Computed values

At the r2SCAN level, an O atom (bonded to 1 Ga and 2 Zn; 3.40 Å from the defect) at interstitial H (charge -1; as H on metal; nearest metals Zn at 1.7 Å, Zn at 1.8 Å, Ga at 3.3 Å, In at 3.5 Å and In at 3.6 Å) in amorphous InGaZnO4 of low density (5.24 g/cm³) (remark: such values missed their lab check; a learned potential made the glass; usually not the lowest form at this charge; includes a lasting rearrangement of the glass) shows a ¹⁷O QCC (C_Q) of 4.25 MHz and an EFG asymmetry parameter η of 0.37.